First-principles data

At the r2SCAN level, Ba₄Al₃TiO₄(PO₄)₄F₄ (P-1, #2) shows a spin polarisation of current of -100 %. According to r²SCAN+U, AgNiPd2O6 (C2/m) has a spin polarisation of current of 100 %. At the r2SCAN level, Ba₂CuN₂ (I4/mmm, #139) shows a spin polarisation of current of -100 %. At the r²SCAN+U level, YbMnSi₂O₇ (C2, #5) shows a spin polarisation of current of 95 %. At the r²SCAN+rVV10 level, Na₃PaTi₂Te₆ (C2/m, #12) shows a spin polarisation of current of 100 %. At the r²SCAN+U+rVV10 level, InVBr₄ (C2/m, #12) shows a spin polarisation of current of -34 %. According to r2SCAN, K₂Cr₃As₃ (Amm2, #38) has a spin polarisation of current of -35 %. According to r²SCAN+rVV10, K3U3GeS8 (R-3m) has a spin polarisation of current of 100 %. According to r²SCAN+rVV10, Rb₃U₃GeSe₈ (R-3m, #166) has a spin polarisation of current of 100 %. According to r²SCAN+U, MnOF (Pm, #6) has a spin polarisation of current of 100 %. At the r²SCAN+U level, KCr₃F₉ (Amm2, #38) shows a spin polarisation of current of 100 %. According to r2SCAN, Sr₈Rh₃TiO₁₆ (I-42m, #121) has a spin polarisation of current of -100 %.